Crystal  Symmetry  System  Functional  Remark  Result
RhAl₂Cu₂  P4/m  (001) plane strained biaxially by -1.5%  GGA-PBEsol  -  near-Fermi-level density of states (DOS, window half-width ≈ 0.2 eV) 0.421 states/eV per atom
W₂RuCo₅  Amm2  -  GGA-PBEsol  -  near-Fermi-level density of states (DOS, window half-width ≈ 0.2 eV) 0.888 states/eV per atom
FeB-type TiSi  -  -  LAK  -  near-Fermi-level density of states (DOS, window half-width ≈ 0.2 eV) 0.262 states/eV per atom
RaSr₂PdO₅  Immm  -  r²SCAN-L  -  near-Fermi-level density of states (DOS, window half-width ≈ 0.2 eV) 0.349 states/eV per atom
Cd2SnSe3  P-3m1  -  WC  -  near-Fermi-level density of states (DOS, window half-width ≈ 0.2 eV) 0.121 states/eV per atom
Ru₃PtAl₄  R3̄m  (0001) plane strained biaxially by +1.5%  GGA-PBEsol  doubtful: the average over energy may be far from the value at the Fermi level itself, and can even change the other way  near-Fermi-level density of states (DOS, window half-width ≈ 0.2 eV) 0.415 states/eV per atom
TiNb₆In  Amm2  external pressure of 3 GPa  r²SCAN  -  near-Fermi-level density of states (DOS, window half-width ≈ 0.2 eV) 0.887 states/eV per atom
CoNiFe₆  Cmmm  -  HSE  -  near-Fermi-level density of states (DOS, window half-width ≈ 0.2 eV) 0.424 states/eV per atom; spin polarisation near the Fermi level -46.85 %; maximum local spin moment 3.111 Bohr magnetons
TiNbN₂  P4/mmm  (001) plane strained biaxially by +0.8%  HSE  -  near-Fermi-level density of states (DOS, window half-width ≈ 0.2 eV) 0.330 states/eV per atom; Fermi-surface average of v_F 10.93 10⁵ m/s; average of the two in-plane principal stresses (tension taken as positive) 6.252 GPa
Ta₅Au  C2/m  -  r²SCAN  -  near-Fermi-level density of states (DOS, window half-width ≈ 0.2 eV) 0.753 states/eV per atom
WNi7  Fm-3m  +1.6% uniaxial strain along [111]  r²SCAN  -  near-Fermi-level density of states (DOS, window half-width ≈ 0.2 eV) 0.843 states/eV per atom; spin polarisation near the Fermi level -43.57 %
HfPd7  Fm-3m  -  r²SCAN  -  near-Fermi-level density of states (DOS, window half-width ≈ 0.2 eV) 0.809 states/eV per atom